Calculated properties

## GdBi16InAs6Te18 (P1, No. 1)
HSE results
calculated band gap: 0.6 eV

## CsZr2(AsO4)3 (R-3c)
r2SCAN+rVV10 results
calculated band gap: 5.4 eV